monoclinic HfO2 [P21/c], Mg on Hf's site next to Sn on Hf's site, charge -1, spin 1/2, about C1 symmetry, nucleus: O with 3 Hf at 2.03 to 2.16 Å, 2.81 Å from the atom with the most spin by DD-PBE0 on HSE06 geometries (remark: this charge is never the stable one) → ¹⁷O isotropic hyperfine coupling constant -6.70 MHz, A_dip(¹⁷O) (A∥ = A_iso + 2A_dip) -7.02 MHz, oxygen-17 quadrupole coupling constant (QCC) -1.10 MHz, net spin within the atom's Voronoi cell 0.039 electrons
amorphous indium gallium zinc oxide with an atomic ratio of In:Ga:Zn = 1:1:2, O atom (bonded to 1 In and 2 Zn; 1.73 Å from the defect) at interstitial H (charge +1; as a hydroxyl; nearest metals Zn at 2.5 Å, Zn at 2.5 Å, In at 2.7 Å, In at 2.7 Å and In at 2.7 Å) by LAK on r2SCAN geometries (remark: such values missed their lab check; a learned potential made the glass; includes a lasting rearrangement of the glass) → nuclear quadrupole coupling constant C_Q of ¹⁷O 3.42 MHz